DFT results

r²SCAN-D4//ωB97X-D3(BJ) predicts that gaseous Co(SiH3)(CO)2 (name: dicarbonyl(silyl)cobalt) (remark: not checked against measurements; a ground state's spin is unsure) has an ionization energy without geometry relaxation of 8.35 eV, an adiabatic IE with rearrangement upon ionization of 7.13 eV, a VEA of 1.59 eV and an adiabatic EA of 2.26 eV.
CCSD(T)//ωB97X-D3(BJ) gives gaseous PdF4 (name: palladium tetrafluoride) (remark: not checked against measurements) an ionization energy without geometry relaxation of 13.67 eV, a VEA of 5.84 eV and an adiabatic EA of 6.30 eV.